[MACE-MPA-0 (machine-learned potential)] ZrV2Mn (Immm): volume = 14.7 Å³ per atom
[DFT-PBEsol] La3CuO6 (P2/m), (110) surface, 9.5 Å film: calculated band gap = 0.73 eV
[rev-vdW-DF2] (11-20) Ca4N2BrI surface (No. 166), 3.7 Å slab: calculated smallest direct gap = 1.258 eV
[DFT (r2SCAN)] L12 YPd3 (Pm-3m), (111) surface, 11.7 Å film: calculated band gap = 0.00 eV [expt.: bulk YPd3 (Pm-3m): band gap = 0 eV (a metal, no gap)]
[MS1] Hf2ZrNbN4 (No. 25), neutral Hf vacancy (VHf) (site 1 of 2), 32-atom supercell, referenced to the pure elements (remark: doubtful: it includes the strain energy of another functional's geometry): defect formation energy = 2.05 eV
[DFT-PBEsol] V5Cr4Ni (P4/mmm), (101) surface, 5.7 Å film: calculated band gap = 0.00 eV
[HISS] Sc2TiGa9 (No. 123), neutral Ti antisite on the Ga site (TiGa) (site 3 of 4), periodic cell with 24 atoms: density of states within about 0.4 eV of the Fermi level = 0.321 states/eV per atom
[DFT-PBEsol] TiRh4Zn2Al (No. 123): density of states within about 0.4 eV of the Fermi level = 0.254 states/eV per atom
[r2SCAN+rVV10] tetragonal diiron boride, Cd on the Fe site (CdFe), 1 of 16 replaced (remark: doubtful: it includes the strain energy of another functional's geometry): substitution energy = 2.78 eV
[hybrid DFT (HSE06)] (110) Ni4Cu5 surface (No. 139), 10.5 Å slab (remark: doubtful): work function = 4.30 eV
[vdW-DF3-opt2] Sr3PdGa3 (P-1), neutral Pd vacancy, 28-atom cell: density of states within about 0.4 eV of the Fermi level = 0.738 states/eV per atom
[DFT (r2SCAN)] In5Ga2As2Sb5 (No. 160), neutral Sb vacancy (VSb) (site 1 of 5), 42-atom supercell, referenced to the pure elements: defect formation energy = 2.21 eV
[DFT-PBEsol] ZrNiAuAl (No. 187), neutral Au antisite on the Al site (AuAl), periodic cell with 32 atoms: density of states within about 0.4 eV of the Fermi level = 0.506 states/eV per atom
[hybrid DFT (HSE06)] Ta4Cu3 (No. 191): bulk modulus = 191 GPa
[DFT-PBEsol] HfMn2P2, (100) thin film, approximately 8 Å thick, indexed in the unit cell of the ordered structure: net moment = 0.34 μB per atom
[PET-OMat-S (machine-learned potential)] CaHf3Pd12 (No. 123), Y on the Hf site (YHf) (site 1 of 2), 1 of 6 replaced: substitution energy = 0.00 eV